DFT results

Crystal; Symmetry; Functional; Result
Er1 Rb3 S6 Y2; No. 12; r2SCAN+rVV10; "electron density-of-states effective mass 1.4 mₑ; Nc at 300 K 3.9e+19 per cm³; energy offset of the second conduction band from the first 0.48 eV; hole effective mass 0.93 mₑ; hole density-of-states effective mass 1.8 mₑ; valence band effective density of states Nv at 300 K 6e+19 per cm³"
Ce1 Na3 Se6 U2; No. 12; r2SCAN+rVV10; "electron density-of-states effective mass 0.61 mₑ; Nc at 300 K 1.2e+19 per cm³; energy difference from the first conduction band to the next with the same spin 0.32 eV; spin splitting between the conduction band edges 0.44 eV; hole effective mass 2.9 mₑ; hole density-of-states effective mass 7.6 mₑ"
P3 Sc1 Sr3; No. 14; r2SCAN+rVV10; "electron density-of-states effective mass 3.3 mₑ; Nc at 300 K 1.5e+20 per cm³; energy offset of the second conduction band from the first 0.00 eV; hole effective mass 2.9 mₑ; hole density-of-states effective mass 6.5 mₑ; valence band effective density of states Nv at 300 K 4.2e+20 per cm³"
lithium strontium orthosilicate (Li2SrSiO4); No. 152; r2SCAN meta-GGA; "electron density-of-states effective mass 0.66 mₑ; Nc at 300 K 1.3e+19 per cm³; energy offset of the second conduction band from the first 0.45 eV; hole effective mass 6.4 mₑ; hole density-of-states effective mass 9.4 mₑ; valence band effective density of states Nv at 300 K 7.2e+20 per cm³"
copper(II) hexafluorotitanate (CuTiF6); No. 15; r2SCAN meta-GGA; "electron density-of-states effective mass 13 mₑ; Nc at 300 K 1.2e+21 per cm³; energy difference from the first conduction band to the next with the same spin 1.45 eV; hole effective mass 31 mₑ; hole density-of-states effective mass 20 mₑ; valence band effective density of states Nv at 300 K 2.3e+21 per cm³"
C9H9N3O5; No. 2; r2SCAN+rVV10; "electron density-of-states effective mass 6.0 mₑ; Nc at 300 K 3.7e+20 per cm³; energy offset of the second conduction band from the first 0.00 eV; hole effective mass 40 mₑ; hole density-of-states effective mass 16 mₑ; valence band effective density of states Nv at 300 K 1.7e+21 per cm³"
Na2PaUO6; P21/c; r2SCAN meta-GGA; "electron density-of-states effective mass 6.9 mₑ; Nc at 300 K 4.5e+20 per cm³; energy difference from the first conduction band to the next with the same spin 0.00 eV; spin splitting between the conduction band edges 0.07 eV; hole density-of-states effective mass 33 mₑ; valence band effective density of states Nv at 300 K 4.8e+21 per cm³"
Ce2 Cl1 H2 I3; No. 156; r2SCAN+rVV10; "electron density-of-states effective mass 13 mₑ; Nc at 300 K 1.1e+21 per cm³; energy difference from the first conduction band to the next with the same spin 0.05 eV; hole density-of-states effective mass 14 mₑ; valence band effective density of states Nv at 300 K 1.3e+21 per cm³; ΔE to next VB (same spin) 0.18 eV"
C6H12PN3S; No. 160; r2SCAN+rVV10; "electron density-of-states effective mass 2.3 mₑ; Nc at 300 K 8.9e+19 per cm³; energy offset of the second conduction band from the first 0.35 eV; hole effective mass 3.0 mₑ; hole density-of-states effective mass 4.9 mₑ; valence band effective density of states Nv at 300 K 2.7e+20 per cm³"
thallous phosphate (Tl3PO4); No. 173; r2SCAN meta-GGA; "electron density-of-states effective mass 2.1 mₑ; Nc at 300 K 7.5e+19 per cm³; energy offset of the second conduction band from the first 0.29 eV; hole effective mass 1.4 mₑ; hole density-of-states effective mass 4.4 mₑ; valence band effective density of states Nv at 300 K 2.3e+20 per cm³"
KOsOF4; C2/m; r2SCAN meta-GGA; "electron density-of-states effective mass 14 mₑ; Nc at 300 K 1.3e+21 per cm³; energy difference from the first conduction band to the next with the same spin 0.11 eV; hole effective mass 0.71 mₑ; hole density-of-states effective mass 7.0 mₑ; valence band effective density of states Nv at 300 K 4.6e+20 per cm³"
Na2 Pt1 S3; No. 12; r2SCAN meta-GGA; "electron density-of-states effective mass 1.6 mₑ; Nc at 300 K 5.1e+19 per cm³; energy offset of the second conduction band from the first 0.16 eV; hole effective mass 4.8 mₑ; hole density-of-states effective mass 7.1 mₑ; valence band effective density of states Nv at 300 K 4.8e+20 per cm³"
Er1 N2 Pa1 Se1; No. 107; r2SCAN meta-GGA; "electron density-of-states effective mass 1.5 mₑ; Nc at 300 K 4.6e+19 per cm³; energy offset of the second conduction band from the first 0.19 eV; hole effective mass 0.69 mₑ; hole density-of-states effective mass 1.7 mₑ; valence band effective density of states Nv at 300 K 5.7e+19 per cm³"
Rb(H2Se)(SeH); Cmc21; r2SCAN+rVV10; "electron density-of-states effective mass 0.37 mₑ; Nc at 300 K 5.6e+18 per cm³; energy offset of the second conduction band from the first 0.78 eV; hole effective mass 5.1 mₑ; hole density-of-states effective mass 9.1 mₑ; valence band effective density of states Nv at 300 K 6.9e+20 per cm³"
Cl4 O1 Pu1; No. 87; r2SCAN+rVV10; "electron density-of-states effective mass 7.4 mₑ; Nc at 300 K 5e+20 per cm³; energy difference from the first conduction band to the next with the same spin 0.00 eV; hole effective mass 11 mₑ; hole density-of-states effective mass 11 mₑ; valence band effective density of states Nv at 300 K 9e+20 per cm³"
Cl6 Ga1 Sn1 Ti1; No. 5; r2SCAN+U+rVV10; "electron density-of-states effective mass 10 mₑ; Nc at 300 K 8.2e+20 per cm³; energy difference from the first conduction band to the next with the same spin 0.01 eV; spin splitting between the conduction band edges 0.60 eV; hole effective mass 2.1 mₑ; hole density-of-states effective mass 1.4 mₑ"
C3H4N9O3Rb; No. 2; r2SCAN+rVV10; "electron density-of-states effective mass 19 mₑ; Nc at 300 K 2e+21 per cm³; energy offset of the second conduction band from the first 0.00 eV; hole density-of-states effective mass 18 mₑ; valence band effective density of states Nv at 300 K 1.9e+21 per cm³; splitting of the top two valence bands 0.00 eV"
GaO; Imm2; r2SCAN meta-GGA; "electron density-of-states effective mass 0.28 mₑ; Nc at 300 K 3.6e+18 per cm³; energy offset of the second conduction band from the first 1.89 eV; hole effective mass 0.57 mₑ; hole density-of-states effective mass 1.9 mₑ; valence band effective density of states Nv at 300 K 6.4e+19 per cm³"
GeIrSe; P21/c; r2SCAN meta-GGA; "electron density-of-states effective mass 1.8 mₑ; Nc at 300 K 6.2e+19 per cm³; energy offset of the second conduction band from the first 0.00 eV; hole effective mass 0.43 mₑ; hole density-of-states effective mass 0.50 mₑ; valence band effective density of states Nv at 300 K 8.8e+18 per cm³"
Cu2 Na2 O6 Po1; No. 12; r2SCAN meta-GGA; "electron density-of-states effective mass 0.74 mₑ; Nc at 300 K 1.6e+19 per cm³; energy difference from the first conduction band to the next with the same spin 0.47 eV; hole effective mass 13 mₑ; hole density-of-states effective mass 13 mₑ; valence band effective density of states Nv at 300 K 1.2e+21 per cm³"
Dy1 K3 Se6 Tb2; No. 12; r2SCAN+rVV10; "electron density-of-states effective mass 1.3 mₑ; Nc at 300 K 3.9e+19 per cm³; energy offset of the second conduction band from the first 0.39 eV; hole effective mass 0.69 mₑ; hole density-of-states effective mass 1.3 mₑ; valence band effective density of states Nv at 300 K 3.9e+19 per cm³"
C22H13IO2; No. 2; r2SCAN+rVV10; "electron density-of-states effective mass 5.0 mₑ; Nc at 300 K 2.8e+20 per cm³; energy offset of the second conduction band from the first 0.02 eV; hole effective mass 31 mₑ; hole density-of-states effective mass 12 mₑ; valence band effective density of states Nv at 300 K 1.1e+21 per cm³"
Fr2 H3 Rb1; No. 139; r2SCAN+rVV10; "electron density-of-states effective mass 1.1 mₑ; Nc at 300 K 3e+19 per cm³; energy offset of the second conduction band from the first 0.27 eV; hole effective mass 0.77 mₑ; hole density-of-states effective mass 1.9 mₑ; valence band effective density of states Nv at 300 K 6.5e+19 per cm³"
Ca2 Cl6 Na1 Tl1; No. 146; r2SCAN+rVV10; "electron density-of-states effective mass 0.97 mₑ; Nc at 300 K 2.4e+19 per cm³; energy offset of the second conduction band from the first 1.28 eV; hole effective mass 3.8 mₑ; hole density-of-states effective mass 5.4 mₑ; valence band effective density of states Nv at 300 K 3.2e+20 per cm³"
cubic potassium cadmium fluoride; No. 221; r2SCAN meta-GGA; "electron density-of-states effective mass 0.47 mₑ; Nc at 300 K 8.1e+18 per cm³; energy offset of the second conduction band from the first 4.95 eV; hole effective mass 1.0 mₑ; hole density-of-states effective mass 6.9 mₑ; valence band effective density of states Nv at 300 K 4.6e+20 per cm³"
Cs1 La2 Li1 O4; No. 63; r2SCAN meta-GGA; "electron density-of-states effective mass 0.93 mₑ; Nc at 300 K 2.2e+19 per cm³; energy offset of the second conduction band from the first 0.13 eV; hole effective mass 5.1 mₑ; hole density-of-states effective mass 8.5 mₑ; valence band effective density of states Nv at 300 K 6.2e+20 per cm³"
Cs2 F1 I5 Pa1; No. 107; r2SCAN+rVV10; "electron density-of-states effective mass 21 mₑ; Nc at 300 K 2.4e+21 per cm³; energy difference from the first conduction band to the next with the same spin 0.00 eV; hole density-of-states effective mass 20 mₑ; valence band effective density of states Nv at 300 K 2.3e+21 per cm³; ΔE to next VB (same spin) 1.58 eV"
Co1 Mg1 O8 P2 Sr1; No. 2; r2SCAN+U; "electron density-of-states effective mass 27 mₑ; Nc at 300 K 3.5e+21 per cm³; energy difference from the first conduction band to the next with the same spin 0.03 eV; hole density-of-states effective mass 22 mₑ; valence band effective density of states Nv at 300 K 2.6e+21 per cm³; ΔE to next VB (same spin) 0.00 eV"
C26H10N4S4; P-1; r2SCAN+rVV10; "electron density-of-states effective mass 3.7 mₑ; Nc at 300 K 1.8e+20 per cm³; energy offset of the second conduction band from the first 1.99 eV; hole effective mass 6.4 mₑ; hole density-of-states effective mass 8.5 mₑ; valence band effective density of states Nv at 300 K 6.2e+20 per cm³"
Na2Mg(SO4)2·4H2O; No. 14; r2SCAN meta-GGA; "electron density-of-states effective mass 0.53 mₑ; Nc at 300 K 9.6e+18 per cm³; energy offset of the second conduction band from the first 1.21 eV; hole effective mass 47 mₑ; hole density-of-states effective mass 29 mₑ; valence band effective density of states Nv at 300 K 3.9e+21 per cm³"
Se1 Te1 W1; No. 187; r2SCAN+rVV10; "electron density-of-states effective mass 1.5 mₑ; Nc at 300 K 4.7e+19 per cm³; energy offset of the second conduction band from the first 0.96 eV; hole effective mass 0.79 mₑ; hole density-of-states effective mass 1.5 mₑ; valence band effective density of states Nv at 300 K 4.5e+19 per cm³"
Br1 H2 Pu1; No. 166; r2SCAN+rVV10; "electron density-of-states effective mass 17 mₑ; Nc at 300 K 1.7e+21 per cm³; energy difference from the first conduction band to the next with the same spin 0.00 eV; hole effective mass 48 mₑ; hole density-of-states effective mass 28 mₑ; valence band effective density of states Nv at 300 K 3.7e+21 per cm³"